DFT results

When Na3VB6O13 (space group P212121) is calculated with r²SCANh, the formation energy per atom is -2.57 eV per atom.